First-principles data

- α-cristobalite SiO₂(101) with a single-silanol density of 4.9 nm⁻², band of the O-H stretch of OH bonded to Si (one mode per cell) at the reacting site after the step O-H* + RuCpEt(CO)2 → O-Ru(C5H5)(CO)2* + C2H6, cell area 1.6 nm²: rev-vdW-DF2 (remark: the product may have lower forms) mean internuclear distance r of the bonds taking part in the stretch 0.975 Å